Computed values

compound, space group, functional, remark, mixing energy relative to Ag₂InBS₄ and Au₂InBS₄ in the I4̄ structure [meV atom⁻¹]
AgAuInBS4, I-4, rSCAN, doubtful: it includes the strain energy of another functional's geometry, -2.405